Computed values

Compound; Space group; Method; Bulk modulus [GPa]
tetragonal KCdAs; P4/nmm, No. 129; r²SCAN+rVV10; 33